First-principles data

Task: estimate the revPBE result for wurtzite cadmium(II) telluride (P6$_3$mc, No. 186).
Answer: bulk modulus 32 GPa
Experiment gives CdTe (F-43m) a bulk modulus of 42.9 GPa.